DFT results

Crystal, Space group, Case, Theory, Interchain binding energy (HSE06+TS) [meV/Å]
ZrSn2S4, "Pbam, no. 55", "scheme: MBD-FI, parts: chains", HSE06+TS (on r2SCAN+rVV10's structures), 318